First-principles data

formula  symmetry  system  theory  remark  result
amorphous Al2O3 between W(110) electrodes with 6.2 more O per nm²  -  O atom (bonded to 4 Al at 1.78 to 1.95 Å; 3.3 Å into the amorphous Al2O3 from the electrode's outer plane) in a stack  r²SCAN ΔSCF  atoms' shifts narrowly missed their lab check; one small model of the interface; the stack has a lower, rebuilt form; the shift's zero is unsure by a few tenths of an eV  ΔBE(O 1s) vs. the mean in amorphous Al$_{2}$O$_{3}$ at 3–5.5 Å from the metal 0.37 eV
polar orthorhombic (Pca21) HfO$_{2}$ with La on 6.25% of the cation sites and compensating vacancies on 1.56% of the O sites  -  (111) film at +1% biaxial strain, one quasi-random Hf30La2O63 cell  r²SCAN+rVV10  not checked against measurements  mean static relative permittivity at constant strain 23.2; film k value (static, out-of-plane, fixed strain) 22.4; mean optical dielectric constant 4.70; static k value along the long a-axis at fixed strain 20.4; low-frequency dielectric constant along [010], clamped cell 24.3; static dielectric constant along the polar c axis at fixed strain 24.8
clean Ru(0001)  -  reaction [C4H8O3P]H* + RuO4 → [C4H8O3P]ORuO2(OH)* at a full inhibitor layer of butylphosphonic acid (bound by BuPO3H2 → PC4H10O3* + ½ H2; 5.7 per nm²), 1.57 nm² cell  optB88-vdW//r²SCAN+rVV10  not checked against measurements; the reference layer relaxed to a lower form  energy of the transition state with respect to the separated reactants 0.27 eV; ΔE$_{rxn}$ (separated reactants → adsorbed products) -1.43 eV
monoclinic hafnium oxide  P2$_{1}$/c  H interstitial defect (H$_{\mathrm{i}}$), charge +1  r2SCAN  such values missed their lab check, which had only other elements; the frozen core may make Hf's shifts 10 to 20% too large  Hf 4f binding energy shift relative to defect-free bulk in the initial-state approximation (single atom 2.3 Å from the defect centre) 0.36 eV; Hf 4f binding energy shift relative to defect-free bulk in the initial-state approximation (single atom 2.6 Å from the defect centre) 0.34 eV; Hf 4f binding energy shift relative to defect-free bulk in the initial-state approximation (single atom 2.7 Å from the defect centre) 0.41 eV; Hf 4f binding energy shift relative to defect-free bulk in the initial-state approximation (single atom 2.9 Å from the defect centre) 0.20 eV; initial-state Hf 4f BE shift vs. the perfect crystal (avg. of 2 atoms, 3.0 Å from defect center) 0.17 eV
Te-doped 3C-SiC (F-43m, 7.6×10²⁰ cm⁻³, 1.56% of Si sites substituted)  -  periodic array of neutral dopants, at the undoped r2SCAN lattice, no spin-orbit coupling  TASK on r²SCAN geometries  the same calculation in HSE06 missed its lab check  Fermi energy measured from the top of the valence band 2.526 eV; electron optical mass 0.355 m₀; bare plasma frequency ω$_{p}$ 2.42 eV
a-InGaZnO (In:Ga:Zn = 1:4:1)  -  O atom (bonded to 1 In and 3 Ga; to 1 In and 2 Ga without the defect; 3.47 Å from the defect) at an O vacancy (charge +2; the missing O was bonded to 1 In and 2 Ga; nearest metals Ga at 2.4 Å, In at 2.5 Å, Ga at 2.9 Å, Ga at 2.9 Å and Ga at 3.3 Å)  HSE06 on r²SCAN geometries  such values missed their lab check; a learned potential made the glass  C_Q (e²qQ/h) of ¹⁷O 3.26 MHz
dissociative (e,2e) ionization of gas-phase V(NH$_{2}$) to V⁺ and neutral NH$_{2}$  -  -  PBE0-D3(BJ)//ωB97X-D3(BJ)  not checked against measurements  reaction threshold energy from thermochemistry at 0 K 10.15 eV
Lu/Nb co-doped tetragonal ZrO$_{2}$ (P42/nmc) with 6.25% Lu and 6.25% Nb on the cation sites  -  stress-free, one quasi-random Zr28Lu2Nb2O64 cell  r2SCAN  the same calculation in r2SCAN+rVV10 missed its lab check  energy relative to the polar orthorhombic Pca2_1 phase 19.9 meV per formula unit
monoclinic (P21/c) ZrO2 with Sr on 6.25% of the cation sites and compensating vacancies on 3.12% of the O sites  -  clamped to the polar phase's (001) plane at -2% biaxial strain, in its own lowest orientation, one quasi-random Zr30Sr2O62 cell  LDA  not checked against measurements  mean static relative permittivity at constant strain 19.9; ε$_{⊥}$ at constant strain (long axis ∥ film normal, twofold axis in the film plane) 17.1; mean optical dielectric constant 5.19; smallest eigenvalue of the static ε$_{r}$ tensor at zero strain change 17.0; intermediate principal component of the static permittivity tensor (clamped) 19.7; maximum principal value of the clamped static dielectric tensor (constant strain) 23.0
low-density amorphous InGaZnO$_{4}$ (4.75 g/cm³)  -  O atom (neighbours Ga at 1.82 Å (which has 3 O), Zn at 1.94 Å (4 O), In at 2.07 Å (5 O); 2.84 Å from the defect) at an O vacancy (charge 0; the missing O was bonded to 2 In and 1 Ga; nearest metals In at 1.7 Å, Ga at 1.7 Å, In at 1.8 Å, Zn at 3.4 Å and In at 3.8 Å)  LAK on r²SCAN geometries  such values missed their lab check; a learned potential made the glass  C_Q (e²qQ/h) of ¹⁷O 4.24 MHz; η (EFG) 0.85
clean C54-TiSi$_{2}$(001)  -  F atom (bonded to W, and to Ti of the surface; F-W 2.12 Å, F-surface Ti 2.05 Å; one of 2 alike) of intact adsorbed WF6, coverage 0.64 per nm²  r²SCAN ΔSCF on r²SCAN+rVV10 geometries  its lab check passed, but had no case like this; the thin slab distorts; the surface is metastable, as it has a lower form; at best metastable, as a reacted form is lower  F 1s core-electron binding energy (CEBE) from E$_{F}$ on a scale anchored to one measured line 684.00 eV
gaseous ZnCl(dmp)  -  name: chloro(3-dimethylaminopropyl)zinc  binary-encounter-Bethe (BEB) theory on Hartree-Fock orbitals with an ωB97M-V threshold  not checked against measurements  Maxwellian electron-impact ionization rate coefficient at T$_{e}$ = 2 eV 4.7e-16 m³/s; Maxwellian electron-impact ionization rate coefficient at T$_{e}$ = 3 eV 3.8e-15 m³/s; Maxwellian electron-impact ionization rate coefficient at T$_{e}$ = 5 eV 2.5e-14 m³/s; Maxwellian electron-impact ionization rate coefficient at T$_{e}$ = 10 eV 1.3e-13 m³/s
amorphous TiO2 with 4.1 OH per nm²  -  reaction [C4H9S]* + MoCl5 → Cl* + [C4H9S]MoCl4 at a full inhibitor layer of butanethiol (bound by BuSH + OH* → C4H9S* + H2O; 2.7 per nm²), less one molecule per cell,, 1.46 nm² cell  optB88-vdW//r²SCAN+rVV10  not checked against measurements; from a constrained structure, not a true saddle; one patch of a glass that a learned potential made; the products lie above the transition state  energy of the transition state with respect to the separated reactants -1.46 eV
alpha-cristobalite SiO$_{2}$ (101) surface carrying 4.9 × 10¹⁴ NH$_{2}$/cm²  -  band of the symmetric N-H stretch of weakly hydrogen-bonded NH2 bonded to Si (the lower in wavenumber of 2 such; 4 modes per cell) at the reacting site before the step N-H* + HfCl4 → N-HfCl3* + HCl, 1.6 nm² cell  HSE06-D3(BJ)  such values missed their lab check in r2SCAN+rVV10; one of several forms of this termination  intensity-weighted harmonic frequency ΣI_iω_i/ΣI_i 3477 cm^-1
dissociative electron attachment to gas-phase RuF2(CO)4 yielding F⁻ and RuF(CO)4  -  -  PBE0-D3(BJ)//ωB97X-D3(BJ)  not checked against measurements  reaction threshold energy from thermochemistry at 0 K 0.53 eV
gas-phase ligand-exchange reaction Si(CH3)4 + AlCl3 → SiCl(CH3)3 + Al(CH3)Cl2  -  -  ωB97X-D3(BJ)  -  distance between the Si and C atoms of the reacting bond in the first reactant 1.88 Å; Mayer bond order (MBO) of the reactive Si–C bond in the first reactant 1.12; q$_{Hirshfeld}$(Si) in the first reactant 0.39 e; reacting Al-Cl bond distance in reactant 2 2.07 Å; Mayer bond order of the second reactant's reacting aluminum–chlorine bond 1.27; q$_{Hirshfeld}$(Al) in reactant 2 0.54 e